{"compound": "Ru(0001)-p(2×2)-O (θ = 1/4, hcp sites)", "system": "surface Ru atom (bonded to 9 Ru, and to O of the adsorbate; 1.1 Å below the adsorbate-free surface's top heavy atom; one of 2 alike) beside adsorbed atomic O, coverage 0.99 × 10¹⁴ cm⁻²", "method": "r2SCAN ΔSCF on r2SCAN+rVV10 geometries", "remark": "a bond of the surface opens", "Ru 3d5/2 BE (vs. EF, one-point calibration to experiment) [eV]": 280.09, "ΔBE(Ru 3d5/2) vs. the substrate peak [eV]": 0.10, "Ru 3d5/2 core-level shift excluding final-state screening, relative to the same line of the substrate [eV]": 0.15, "Ru 3d5/2 core-level shift from the substrate line (final-state part only) [eV]": -0.05}